mBEEF gives Ti₂Ag in I4/mmm, #139 a D(E) averaged from about 0.2 eV below to about 0.2 eV above EF of 0.530 states/eV per atom and a Fermi-surface average of vF of 3.895 10⁵ m/s.
HSE06+D3 predicts that C10H10Au2Cl2N2S2 in P-1 has a calculated density of 2.959 g/cm³, a mean NN distance of 1.294 Å, a lattice parameter a of 8.891 Å, a length of lattice vector b of 9.341 Å, a c lattice constant of 10.00 Å and a mean S-site bond distance (CN = 2) of 1.706 Å.
PET-OMAD-S (machine-learned potential) gives LiGe₂P₃ in Imm2, #44 an isotropic shear modulus μ (Hill approximation) of 28.12 GPa, a VRH Young's modulus of 72.15 GPa, a Poisson's ratio from the Hill-averaged bulk and shear moduli of 0.283, a longitudinal wave velocity of the polycrystalline aggregate of 5.247 km/s, a S-wave velocity of the polycrystalline material of 2.887 km/s and a Debye temperature from elastic constants of 352.3 K.
MACE-MPA-0 (machine-learned potential) predicts that V₃MoC₄ in Imma, #74 has a S-wave velocity of the polycrystalline material of 5.271 km/s and a Debye temperature from elastic constants of 828.8 K.